First-principles data

Crystal  System  Functional  Remark  ⁶⁹Ga principal hyperfine coupling constant (smallest in magnitude) [MHz]  Middle principal value of A(⁶⁹Ga) by magnitude [MHz]  Principal value of A(⁶⁹Ga) with the greatest magnitude [MHz]
hexagonal GaN  boron–calcium defect pair (B_Ga–Ca_Ga), charge 0, spin 1/2, about Cs symmetry, nucleus: Ga with 4 N at 1.92 to 2.02 Å, 5.25 Å from the atom with the most spin, mean of 2 alike  HSE06  the isotropic part lacks core polarization  -7.13  -9.13  -9.18